compound & system & theory & remark & result \\
\hline
parallel bilayer MoSi2N4 sliding AbBcBbA BcCaCcB → AbBcBbA CaAbAaC (sites lettered from the bottom, anions in capitals) & compressive normal stress of 2 GPa across the layers, letters run bottom to top, capital letters denote anions & r²SCAN+rVV10 & not checked against measurements & lattice constant (fixed at the monolayer value) 2.891 Å; change in the electrostatic potential discontinuity, top-side minus bottom-side vacuum -373.3 mV; magnitude of ΔP_2D/2 on switching (out-of-plane dipole per unit area) 1.653 pC/m; interlayer slip barrier 19.39 meV per unit cell; sliding energy barrier per unit area 2.680 meV Å⁻²; maximum interlayer shear stress 805 MPa \\
bilayer of PtSSe (Se-Pt-S from the bottom) on GaS sliding from AbbA BcA to AbbA CaB stacking & site order bottom to top, uppercase = anion, coherently strained layers & rev-vdW-DF2 & not checked against measurements & lattice parameter a 3.614 Å; change in the electrostatic potential discontinuity, top-side minus bottom-side vacuum 93.3 mV; magnitude of ΔP_2D/2 on switching (out-of-plane dipole per unit area) 0.413 pC/m \\
a bilayer of H-WSTe (Te-W-S from the bottom) on H-WSTe (S-W-Te from the bottom) sliding from AbA BaB to AbA CbC stacking & sites lettered from the bottom, anions in capitals & LDA & not checked against measurements & lattice constant (fixed at the monolayer value) 3.300 Å; interlayer sliding barrier starting from the AbA BaB configuration 67.25 meV per unit cell; interlayer slip barrier per unit area from the AbA BaB-stacked structure 7.132 meV Å⁻²; activation energy for interlayer sliding from AbA CbC stacking 0.08 meV per unit cell; peak shear stress τ_peak for interlayer slip from AbA BaB stacking 1262 MPa \\